Calculated properties

Crystal  Space group  System  experimental value  Functional  Result
CdGa₄S₇  #5  point defect P_S  -  r2SCAN, against HSE06's band edges  donor ionization energy 2.42 eV; defect acceptor level above the valence band edge 1.34 eV; depth of the defect's deepest level from the nearer band edge 1.34 eV; acceptor PL peak energy 1.18 eV; classical carrier capture barrier ΔEb 0.57 eV
LuUO₄  #141  (213) surface plane  -  r²SCAN  surface formation energy 0.99 J/m2
AlSb  F-43m  -  density 4.26 g/cm³ (cubic, 298 K), cohesive energy 694 kJ/mol (zincblende, 298 K, atomization enthalpy from thermochemical data)  r2SCAN+rVV10  crystal density 4.23 g/cm^3; E_compound − E_competing phases -234 meV atom⁻¹; cohesive energy (E_coh) 3.50 eV atom⁻¹
MgZnAs4  P2221  (011) surface  -  r²SCAN  surface formation energy 0.61 J/m2